DFT results

Sr-ended SrSnO₃(010) covered by Co(0001)
functional: r²SCAN+rVV10 with HSE06 band edges
n-SBH: 0.17 eV